| Crystal | Symmetry | System | Method | Remark | Result |
|---|---|---|---|---|---|
| rhombohedral Ba3Gd4O9(10-11) | R32 | O termination above BaO | r2SCAN | - | local magnetic moment of the topmost Gd atoms 6.76 μ_B |
| monoclinic hafnia | - | Ca–Sn complex (Ca_Hf–Sn_Hf) | r2SCAN | - | E(d = 4.54 Å) − E(nearest pair) for q = -2 (lowest found) 0.08 eV |
| rutile GeO2 | P42/mnm | Al on Ge's site next to Sb on Ge's site | HSE06 | shallow levels aren't counted | only stable defect charge 0 e |
| tetragonal Cr3Al4(103) | I4/mmm | Al termination above Al and, on the other side, Al termination above Cr | r2SCAN | - | mean surface excess energy per unit area 1.91 J/m²; half the trace of the mean surface stress tensor (tensile positive) 0.9 N/m |
| monoclinic YSbSe3 | P2_1/m | N substitutional on Se (N_Se), site 2e at 0.1 0.25 0.66, in the growth that favours it most | r2SCAN+rVV10 with HSE06 band edges | - | formation energy ΔE_f with the Fermi level at the center of the bandgap 2.01 eV |
| orthorhombic Si2(CN2)N2 | Aea2 | Ta substitutional on C (Ta_C) | HSE06 | - | ZPL (h⁺ capture at q = 0) 3.23 eV; Franck–Condon relaxation energy on hole trapping by the 0 charge state 1.92 eV; average phonon energy ⟨ħω⟩ for hole trapping at a defect of charge 0 90 meV; lower bound on the Huang–Rhys factor S for hole capture in charge state 0 21.3; classical energy barrier for hole capture by multiphonon emission at charge 0 0.23 eV; luminescence peak if a centre of charge 0 captures a hole radiatively 1.31 eV |
| wurtzite beryllium oxide | - | B–H complex (B_Be–H_i) | HSE06 | B_Be–H_i(-4) may not be converged | defect magnetic moment μ in the q = -4 state 0 μ_B |
| HfMo2 | Fd-3m | (100) surface, ending in half a plane of Mo over Hf | r2SCAN | - | work function Φ 3.79 eV |